DFT results

Crystal & Symmetry & Theory & Modulus of elasticity in shear [GPa] & Young's modulus E [GPa] \\
\hline
Pd$_{12}$P$_{2}$H$_{5}$ & P4mm & DFT-r2SCAN & 46 & 128 \\